We ran HSE06 on Ba<sub>2</sub>RuRhSi<sub>2</sub> in P-4m2, tetragonal (remark: doubtful: it relaxed to a cell whose proportions differ from the given one's by over 8%) and found that its bulk elastic modulus is 31 GPa.
We ran PET-OMat-S (machine-learned potential) on Mg6LaTi in P4/mmm (remark: not the ground state; without LO-TO splitting) and found that its ω<sub>max</sub>(Γ) is 271 cm^-1.
When Au<sub>3</sub>AgZn<sub>4</sub> in R-3m, rhombohedral is calculated with r2SCAN (remark: without LO-TO splitting), the ω<sub>max</sub>(Γ) is 159 cm^-1.
When Mg<sub>2</sub>LaPd<sub>2</sub> in I4/mmm, tetragonal is calculated with HSE03, the calculated bandgap energy is 0.00 eV.
When CSbO<sub>3</sub> in R-3m, rhombohedral is calculated with optPBE-vdW, the formation energy per atom is -1.28 eV per atom.
When Y2AgSn in Fm-3m is calculated with PET-OMAD-S (machine-learned potential), the longitudinal wave speed c<sub>L</sub> in a polycrystal is 3.788 km s⁻¹, the shear sound speed (polycrystalline) is 1.866 km s⁻¹ and the θ<sub>D</sub> from elastic constants is 215.7 K.
We ran r2SCAN+D3(BJ)+SOC on TiSnPtS6 in R3 (at 4 GPa) and found that its volume per atom is 18.9 A^3/atom.
When In6P4SbAs in Cm is calculated with Hartree-Fock, the volume per atom is 28.6 A^3/atom.